Calculated properties

When Nd4N2Te3 (space group Pnma) is calculated with r²SCAN+rVV10, the V_zz(N) is -1.37 ×10²¹ V/m², the electric field gradient asymmetry η at the nitrogen nucleus is 0.16, the size of the N NMR quadrupolar coupling C_Q is 0.678 MHz and the highest nuclear quadrupole resonance frequency of nitrogen is 0.536 MHz.

We ran r²SCAN+rVV10 on GaBr2F (space group #52) and found that its V_zz(Ga) is -11.0 ×10²¹ V/m², its electric field gradient asymmetry η at the gallium nucleus is 0.76, its size of the Ga NMR quadrupolar coupling C_Q is 45.4 MHz, its highest nuclear quadrupole resonance frequency of gallium is 24.8 MHz, its V_zz(Br) is 48.7 ×10²¹ V/m² and its electric field gradient asymmetry η at the bromine nucleus is 0.05.

We ran r2SCAN on Ba2InAl7 (space group #115) and found that its V_zz(Ba) is 3.20 ×10²¹ V/m², its electric field gradient asymmetry η at the barium nucleus is 0.13, its size of the Ba NMR quadrupolar coupling C_Q is 18.3 MHz, its highest nuclear quadrupole resonance frequency of barium is 9.15 MHz, its V_zz(In) is -10.5 ×10²¹ V/m² and its electric field gradient asymmetry η at the indium nucleus is 0.00.

We ran r2SCAN on Au14SbAs (space group #38) and found that its V_zz(Sb) is -1.98 ×10²¹ V/m², its electric field gradient asymmetry η at the antimony nucleus is 0.24, its size of the Sb NMR quadrupolar coupling C_Q is 26.0 MHz, its highest nuclear quadrupole resonance frequency of antimony is 7.72 MHz, its V_zz(As) is -5.77 ×10²¹ V/m² and its electric field gradient asymmetry η at the arsenic nucleus is 0.29.

When FrCu3O2 (space group #164) is calculated with r2SCAN, the V_zz(Fr) is 0.48 ×10²¹ V/m², the electric field gradient asymmetry η at the francium nucleus is 0.00, the V_zz(Cu) is -7.43 ×10²¹ V/m², the electric field gradient asymmetry η at the copper nucleus is 0.01, the size of the Cu NMR quadrupolar coupling C_Q is 39.5 MHz and the highest nuclear quadrupole resonance frequency of copper is 19.8 MHz.

When LiRa4Sb3O12 (space group #229) is calculated with r2SCAN, the V_zz(Li) is 0.00 ×10²¹ V/m², the V_zz(Ra) is -1.21 ×10²¹ V/m², the electric field gradient asymmetry η at the radium nucleus is 0.00, the V_zz(Sb) is -31.1 ×10²¹ V/m², the electric field gradient asymmetry η at the antimony nucleus is 0.00 and the size of the Sb NMR quadrupolar coupling C_Q is 408 MHz.

When FeRh4AgGa2 (space group P4/mmm) is calculated with r2SCAN, the V_zz(Fe) is -1.04 ×10²¹ V/m², the electric field gradient asymmetry η at the iron nucleus is 0.00, the V_zz(Rh) is -3.14 ×10²¹ V/m², the electric field gradient asymmetry η at the rhodium nucleus is 0.31, the V_zz(Ag) is -0.05 ×10²¹ V/m² and the electric field gradient asymmetry η at the silver nucleus is 0.00.

When YRhAl2 (space group #63) is calculated with r2SCAN, the V_zz(Y) is -8.25 ×10²¹ V/m², the electric field gradient asymmetry η at the yttrium nucleus is 0.82, the V_zz(Rh) is 5.16 ×10²¹ V/m², the electric field gradient asymmetry η at the rhodium nucleus is 0.67, the V_zz(Al) is 2.28 ×10²¹ V/m² and the electric field gradient asymmetry η at the aluminum nucleus is 0.22.